## vapor-phase AlH(NH₂) splitting into neutral AlH and NH₂ fragments
ωB97M-V//ωB97X-D3(BJ) results
remark: not checked against measurements
bond dissociation energy at 0 K: 2.92 eV